Calculated properties

With PBEsol+DMFT, we obtain for Mn<sub>2</sub>Ag<sub>2</sub>AsS<sub>6</sub> (C2/m) (remark: not the ground state) a largest paramagnetic-state d-shell local moment at long times of 2.027 Bohr magnetons and a largest unscreened (instantaneous) d-shell local moment of 2.522 Bohr magnetons.
Calculations on WRu<sub>6</sub>Al<sub>5</sub> (Cmmm) with r²SCAN+SOC yield a DOS within ~0.4 eV of E<sub>F</sub> of 0.491 states/eV per atom.
With v2-sregTM, we obtain for ZrTiPd<sub>6</sub> (P6<sub>3</sub>/mmc) a DOS within ~0.4 eV of E<sub>F</sub> of 0.348 states/eV per atom.
Calculations on ScSCl (Pmmn) with TASK yield a theoretical VBM–CBM gap of 3.04 eV.
With PET-OMat-S (machine-learned potential), we obtain for Ta<sub>3</sub>Nb<sub>5</sub>N<sub>8</sub> (P3m1) a ΔH<sub>f</sub> of -1.17 eV/atom.
Calculations on the (110) surface of HfZr5In4 (P4/mmm) (6.6 Å film) with r²SCAN+SOC (remark: doubtful: it includes the strain energy of another functional's geometry) yield a surface energy of 1.47 J/m^2.
Calculations on a (110)-oriented surface of MgCdTe<sub>2</sub> (Pmc2<sub>1</sub>) (15.8 Å film) with HSE12s yield a theoretical VBM–CBM gap of 2.62 eV.
Calculations on neutral antisite Hg on the Mg sublattice in MgCd<sub>2</sub>HgTe<sub>4</sub> (I-42m) (40-atom cell, from the pure elements) with r2SCAN meta-GGA yield a formation energy of 1.72 eV.
With PET-OMAD-S (machine-learned potential), we obtain for Ge-site Br (4-fold site) in Al<sub>6</sub>Ge<sub>5</sub> (R-3c) (1 in 20) a ΔE<sub>sub</sub> of -0.01 eV.
Calculations on a (100)-oriented surface of La<sub>2</sub>Ni<sub>2</sub>Au (Cmmm) (7.8 Å film) with HSEsol yield a theoretical VBM–CBM gap of 0.00 eV.
With r2SCAN meta-GGA, we obtain for Ba<sub>6</sub>RuOsN<sub>6</sub>O (R3) a ΔH<sub>f</sub> of -0.97 eV/atom.
Calculations on Ge-site Ni (6-fold site) in CaGe<sub>2</sub>O<sub>5</sub> (Pbam) (1 in 8) with HSE06 hybrid DFT yield an a of 7.326 Å, a cell length b of 8.265 Å, a c of 5.692 Å, a ⟨d<sub>NN</sub>⟩ (dopant site, 6-fold coordination) of 1.875 Å and a relative change in mean atomic volume of -0.779 %.
With HSE06 hybrid DFT, we obtain for Al<sub>4</sub>N<sub>2</sub>PAs (P3m1) a DOS within ~0.2 eV of E<sub>F</sub> of 0.019 states/eV per atom.
Calculations on a 2D sheet of B2 C8 N8 Zn1 (P-3m1) (1L) with SCAN+rVV10 yield an electron affinity of 4.38 eV.
Calculations on SrAgCuGe2 (F222) with MACE-MPA-0 (machine-learned potential) yield a G<sub>VRH</sub> of 26.32 GPa, a Young's modulus (Voigt–Reuss–Hill average) of 69.09 GPa, a ν<sub>VRH</sub> of 0.313, a longitudinal sound velocity v<sub>l</sub> (polycrystalline) of 3.865 km s⁻¹, a polycrystalline shear wave velocity of 2.018 km s⁻¹ and a Θ<sub>D</sub> (elastic) of 244.5 K.
Calculations on Ti<sub>2</sub>WAl<sub>9</sub> (Fmmm) with PET-OMAD-S (machine-learned potential) yield a ΔH<sub>f</sub> of -0.33 eV/atom.